Calculated properties

Within r2SCAN, Pca21-phase ZrO2 doped with 3.12% Ga and 3.12% Sc (cation-site basis) and containing 1.56% compensating O vacancies (O-site basis) (fully relaxed (zero stress), one Zr30GaScO63 SQS realization, single ferroelectric domain, Voigt axes 1 ∥ long lattice vector and 3 ∥ P counted from fluorite) (remark: not checked against measurements) is found to have a piezoelectric modulus d33 of -1.3 pm/V, a piezoelectric modulus d31 of -3.7 pm/V, a piezoelectric modulus d32 of -3.0 pm/V, a piezoelectric modulus d15 of -3.7 pm/V, a piezoelectric modulus d24 of 10.5 pm/V and a d33,f of a substrate-clamped film along the c axis of -3.24 pm/V.

Within HSE06, Pca2₁ HfO2 with Si on 3.12% and Ti on 3.12% of the cation sites (fully relaxed (zero stress), one Hf30SiTiO64 SQS realization, single ferroelectric domain, Voigt axes 1 ∥ long lattice vector and 3 ∥ P counted from fluorite) (remark: not checked against measurements) is found to have a piezoelectric modulus d33 of -2.9 pm/V, a piezoelectric modulus d31 of -10.2 pm/V, a piezoelectric modulus d32 of -0.7 pm/V, a piezoelectric modulus d15 of -12.1 pm/V, a piezoelectric modulus d24 of 6.1 pm/V and a d33,f of a substrate-clamped film along the c axis of -4.75 pm/V.

wurtzite-type AlN with dysprosium substituted on 4.17% of the cation sites (zero pressure, one Al46Dy2N48 SQS, single-domain state) was studied in r2SCAN (remark: the same calculation in r2SCAN+rVV10 missed its lab check), where its piezoelectric modulus d33 equals 5.7 pm/V, its piezoelectric modulus d31 equals -2.3 pm/V, its piezoelectric modulus d15 equals -2.9 pm/V and its d33,f of a substrate-clamped film along the c axis equals 4.24 pm/V.

Within HSE06, (Ca, Sn)-codoped w-AlN with Ca on 8.33% and Sn on 8.33% of cation sites (zero pressure, one Al40Ca4Sn4N48 SQS, single-domain state) (remark: the same calculation in r2SCAN+rVV10 missed its lab check) is found to have a piezoelectric modulus d33 of 6.9 pm/V, a piezoelectric modulus d31 of -2.9 pm/V, a piezoelectric modulus d15 of -3.8 pm/V and a d33,f of a substrate-clamped film along the c axis of 4.81 pm/V.

Within r2SCAN+rVV10, wurtzite Zn0.67Mg0.33O with S on 2.08% of the anion sites (stress-free, one quasi-random Zn32Mg16O47S cell, single domain) (remark: this method missed its lab check) is found to have a piezoelectric modulus d33 of 15.5 pm/V, a piezoelectric modulus d31 of -7.1 pm/V, a piezoelectric modulus d15 of -11.2 pm/V and a d33,f of a substrate-clamped film along the c axis of 7.58 pm/V.

Within r2SCAN+rVV10, (Ca, Sn)-codoped w-GaN with Ca on 25% and Sn on 25% of cation sites (zero pressure, one Ga24Ca12Sn12N48 SQS, single-domain state) (remark: this method missed its lab check; the gap is narrow, which makes responses unsure) is found to have a piezoelectric modulus d33 of 10.2 pm/V, a piezoelectric modulus d31 of -4.7 pm/V, a piezoelectric modulus d15 of -5.9 pm/V and a d33,f of a substrate-clamped film along the c axis of 5.94 pm/V.

Within r2SCAN+rVV10, ferroelectric Pca21-phase Hf0.25Zr0.75O2 with uncompensated V_O (6.25% of O sites) (fully relaxed (zero stress), one Zr24Hf8O60 SQS realization, single ferroelectric domain, Voigt axes 1 ∥ long lattice vector and 3 ∥ P counted from fluorite) (remark: not checked against measurements) is found to have a piezoelectric modulus d33 of -5.5 pm/V, a piezoelectric modulus d31 of -1.0 pm/V, a piezoelectric modulus d32 of -2.6 pm/V, a piezoelectric modulus d15 of -2.3 pm/V, a piezoelectric modulus d24 of 7.3 pm/V and a d33,f of a substrate-clamped film along the c axis of -6.80 pm/V.

(Ca, Hf)-codoped w-Al0.75Sc0.25N with Ca on 4.17% and Hf on 4.17% of cation sites (zero pressure, one Al32Sc12Hf2Ca2N48 SQS, single-domain state) was studied in r2SCAN (remark: the same calculation in r2SCAN+rVV10 missed its lab check), where its piezoelectric modulus d33 equals 16.7 pm/V, its piezoelectric modulus d31 equals -6.3 pm/V, its piezoelectric modulus d15 equals -2.9 pm/V and its d33,f of a substrate-clamped film along the c axis equals 9.71 pm/V.

Pca2₁ ZrO2 with Y on 6.25% and Nb on 6.25% of the cation sites (fully relaxed (zero stress), one Zr28Y2Nb2O64 SQS realization, single ferroelectric domain, Voigt axes 1 ∥ long lattice vector and 3 ∥ P counted from fluorite) was studied in PBEsol (remark: not checked against measurements), where its piezoelectric modulus d33 equals -2.6 pm/V, its piezoelectric modulus d31 equals -2.9 pm/V, its piezoelectric modulus d32 equals -3.0 pm/V, its piezoelectric modulus d15 equals -3.3 pm/V, its piezoelectric modulus d24 equals 10.6 pm/V and its d33,f of a substrate-clamped film along the c axis equals -4.58 pm/V.

Within LDA, orthorhombic Pca2_1 HfO2:Al (6.25% of cation sites) with compensating vacancies on 1.56% and additional uncompensated vacancies on 3.12% of the O sites (fully relaxed (zero stress), one Hf30Al2O61 SQS realization, single ferroelectric domain, Voigt axes 1 ∥ long lattice vector and 3 ∥ P counted from fluorite) (remark: not checked against measurements) is found to have a piezoelectric modulus d33 of -2.4 pm/V, a piezoelectric modulus d31 of -0.6 pm/V, a piezoelectric modulus d32 of -1.7 pm/V, a piezoelectric modulus d15 of -1.0 pm/V, a piezoelectric modulus d24 of 10.8 pm/V and a d33,f of a substrate-clamped film along the c axis of -3.21 pm/V.

Within PBEsol, wurtzite GaN with Zn on 12.5% of the cation sites and Mo on 4.17% of the cation sites (stress-free, one quasi-random Ga40Zn6Mo2N48 cell, single domain) (remark: the same calculation in r2SCAN+rVV10 missed its lab check; the gap is narrow, which makes responses unsure) is found to have a piezoelectric modulus d33 of 3.4 pm/V, a piezoelectric modulus d31 of -1.7 pm/V, a piezoelectric modulus d15 of -2.9 pm/V and a d33,f of a substrate-clamped film along the c axis of 2.40 pm/V.

wurtzite-type AlN with indium substituted on 8.33% of the cation sites (zero pressure, one Al44In4N48 SQS, single-domain state) was studied in HSE06 (remark: the same calculation in r2SCAN+rVV10 missed its lab check), where its piezoelectric modulus d33 equals 5.2 pm/V, its piezoelectric modulus d31 equals -2.2 pm/V, its piezoelectric modulus d15 equals -3.0 pm/V and its d33,f of a substrate-clamped film along the c axis equals 3.92 pm/V.

Within PBEsol, wurtzite ZnO with 4.17% uncompensated vacancies on the oxygen sublattice (Zn48O46 supercell, zero stress, monodomain) (remark: not checked against measurements; may be wrong, to judge by measurements) is found to have a piezoelectric modulus d33 of 11.0 pm/V, a piezoelectric modulus d31 of -5.2 pm/V, a piezoelectric modulus d15 of -11.3 pm/V and a d33,f of a substrate-clamped film along the c axis of 5.92 pm/V.

Within r2SCAN+rVV10, vacancy-compensated Al-doped Pca2₁ HfO2, Al on 6.25% of cation sites and vacancies on 1.56% of O sites (fully relaxed (zero stress), one Hf30Al2O63 SQS realization, single ferroelectric domain, Voigt axes 1 ∥ long lattice vector and 3 ∥ P counted from fluorite) (remark: not checked against measurements) is found to have a piezoelectric modulus d33 of -2.3 pm/V, a piezoelectric modulus d31 of -5.6 pm/V, a piezoelectric modulus d32 of -1.8 pm/V, a piezoelectric modulus d15 of -7.2 pm/V, a piezoelectric modulus d24 of 11.7 pm/V and a d33,f of a substrate-clamped film along the c axis of -4.12 pm/V.

Within r2SCAN, Pca21-phase Hf0.5Zr0.5O2 doped with 6.25% Y and 6.25% Gd (cation-site basis) and containing 3.12% compensating O vacancies (O-site basis) (fully relaxed (zero stress), one Hf14Zr14Y2Gd2O62 SQS realization, single ferroelectric domain, Voigt axes 1 ∥ long lattice vector and 3 ∥ P counted from fluorite) (remark: not checked against measurements) is found to have a piezoelectric modulus d33 of -0.7 pm/V, a piezoelectric modulus d31 of 0.6 pm/V, a piezoelectric modulus d32 of -3.0 pm/V, a piezoelectric modulus d15 of 2.1 pm/V, a piezoelectric modulus d24 of 9.3 pm/V and a d33,f of a substrate-clamped film along the c axis of -1.60 pm/V.

Within r2SCAN, vacancy-compensated Sm-doped Pca2₁ Hf0.5Zr0.5O2, Sm on 12.5% of cation sites and vacancies on 3.12% of O sites (fully relaxed (zero stress), one Hf14Zr14Sm4O62 SQS realization, single ferroelectric domain, Voigt axes 1 ∥ long lattice vector and 3 ∥ P counted from fluorite) (remark: not checked against measurements; the polar phase is strongly distorted; functionals disagree widely) is found to have a piezoelectric modulus d33 of 0.7 pm/V and a d33,f of a substrate-clamped film along the c axis of 0.15 pm/V.

(Zn, W)-codoped w-AlN with Zn on 6.25% and W on 2.08% of cation sites (zero pressure, one Al44Zn3WN48 SQS, single-domain state) was studied in r2SCAN+rVV10 (remark: this method missed its lab check), where its piezoelectric modulus d33 equals 5.8 pm/V, its piezoelectric modulus d31 equals -2.3 pm/V, its piezoelectric modulus d15 equals -2.6 pm/V and its d33,f of a substrate-clamped film along the c axis equals 4.39 pm/V.

wurtzite GaN with Li on 2.08% of the cation sites and Si on 4.17% of the cation sites (stress-free, one quasi-random Ga45Si2LiN48 cell, single domain) was studied in LDA (remark: the same calculation in r2SCAN+rVV10 missed its lab check), where its piezoelectric modulus d33 equals 2.8 pm/V, its piezoelectric modulus d31 equals -1.5 pm/V, its piezoelectric modulus d15 equals -3.4 pm/V and its d33,f of a substrate-clamped film along the c axis equals 2.07 pm/V.

Within HSE06, (Mg, Si)-codoped w-GaN with Mg on 16.7% and Si on 16.7% of cation sites (zero pressure, one Ga32Mg8Si8N48 SQS, single-domain state) (remark: the same calculation in r2SCAN+rVV10 missed its lab check) is found to have a piezoelectric modulus d33 of 3.3 pm/V, a piezoelectric modulus d31 of -1.6 pm/V, a piezoelectric modulus d15 of -3.0 pm/V and a d33,f of a substrate-clamped film along the c axis of 2.47 pm/V.

Within r2SCAN, (Zn, Hf)-codoped w-Al0.67Sc0.33N with Zn on 2.08% and Hf on 2.08% of cation sites (zero pressure, one Al30Sc16HfZnN48 SQS, single-domain state) (remark: the same calculation in r2SCAN+rVV10 missed its lab check) is found to have a piezoelectric modulus d33 of 22.4 pm/V, a piezoelectric modulus d31 of -8.0 pm/V, a piezoelectric modulus d15 of -2.3 pm/V and a d33,f of a substrate-clamped film along the c axis of 12.18 pm/V.

Within r2SCAN, Pca2_1 Hf0.5Zr0.5O2:Mo with 12.5% Mo and 6.25% charge-compensating vacancies, both on the cation sublattice (fully relaxed (zero stress), one Zr14Hf12Mo4O64 SQS realization, single ferroelectric domain, Voigt axes 1 ∥ long lattice vector and 3 ∥ P counted from fluorite) (remark: not checked against measurements; the polar phase is strongly distorted; uncertain, as one strain is very soft; functionals disagree widely) is found to have a piezoelectric modulus d33 of -11.3 pm/V.

O-doped wurtzite Al0.67Sc0.33N with O on 6.25% of anion sites and charge-compensating vacancies on 2.08% of cation sites (zero pressure, one Al31Sc16N45O3 SQS, single-domain state) was studied in PBEsol (remark: the same calculation in r2SCAN+rVV10 missed its lab check), where its piezoelectric modulus d33 equals 26.3 pm/V, its piezoelectric modulus d31 equals -9.2 pm/V, its piezoelectric modulus d15 equals -2.7 pm/V and its d33,f of a substrate-clamped film along the c axis equals 13.87 pm/V.

Within LDA, wurtzite Ga0.75Sc0.25N with Gd on 12.5% of the cation sites (stress-free, one quasi-random Ga30Sc12Gd6N48 cell, single domain) (remark: the same calculation in r2SCAN+rVV10 missed its lab check) is found to have a piezoelectric modulus d33 of 21.9 pm/V, a piezoelectric modulus d31 of -8.4 pm/V, a piezoelectric modulus d15 of -3.9 pm/V and a d33,f of a substrate-clamped film along the c axis of 11.34 pm/V.

Within HSE06, wurtzite AlN with La on 16.7% of the cation sites, with the dopants confined to every second basal plane (stress-free, Al40La8N48 cell, single domain) (remark: the same calculation in r2SCAN+rVV10 missed its lab check) is found to have a piezoelectric modulus d33 of 5.2 pm/V, a piezoelectric modulus d31 of -2.5 pm/V, a piezoelectric modulus d15 of -8.1 pm/V and a d33,f of a substrate-clamped film along the c axis of 3.57 pm/V.